First-principles data

Zr$_{2}$TaRu$_{6}$Sn$_{3}$ (space group Cmmm, No. 65) | mBEEF (remark: doubtful: it includes the strain energy of another functional's geometry) | E$_{form}$: -0.5 eV atom⁻¹
Lu$_{2}$Rh$_{2}$Sb (space group Immm, No. 71) | PBEsol | E$_{form}$: -0.9 eV atom⁻¹
ScBS3 (space group C2/m) | r2SCAN | E$_{form}$: -1.1 eV atom⁻¹
SrMgPt$_{2}$Al (space group I$\bar{4}$m2, No. 119) | LDA | E$_{form}$: -0.9 eV atom⁻¹
Al$_{4}$Sb$_{3}$Se (space group Pmm2, No. 25) | LDA | E$_{form}$: -0.1 eV atom⁻¹
Ge$_{6}$SSe$_{3}$Te$_{2}$ (space group Pmm2, No. 25) | LDA (remark: doubtful: it includes the strain energy of another functional's geometry) | E$_{form}$: -0.2 eV atom⁻¹
Mg$_{3}$ZrRh$_{4}$ (space group R$\bar{3}$m, No. 166) | HSE06 (remark: doubtful: it includes the strain energy of another functional's geometry) | E$_{form}$: -0.9 eV atom⁻¹
ScTiAl$_{4}$ (space group F$\bar{4}$3m, No. 216) | r2SCAN | E$_{form}$: -0.5 eV atom⁻¹
CaAl$_{3}$Zn (space group I4mm, No. 107) | PBEsol | E$_{form}$: -0.3 eV atom⁻¹
TaW$_{4}$Nb (space group P$\bar{3}$m1, No. 164) | r2SCAN | E$_{form}$: -0.1 eV atom⁻¹
Hf2SSeTe2 (space group Pm) | optB88-vdW | E$_{form}$: -1.3 eV atom⁻¹
Sc$_{2}$C (space group I4$_{1}$/amd, No. 141) | r2SCAN | E$_{form}$: -0.6 eV atom⁻¹
Ta$_{2}$TiNi$_{6}$Al$_{3}$ (space group Immm, No. 71) | r2SCAN | E$_{form}$: -0.5 eV atom⁻¹
Bi$_{2}$TlO$_{4}$F (space group C2/m, No. 12) | LDA (remark: doubtful: it includes the strain energy of another functional's geometry) | E$_{form}$: -1.6 eV atom⁻¹
MnCd$_{3}$Se$_{4}$ (space group P$\bar{4}$2m, No. 111) | PBEsol | E$_{form}$: -0.5 eV atom⁻¹
Ti4GaSn (space group C2/m) | PBEsol | E$_{form}$: -0.4 eV atom⁻¹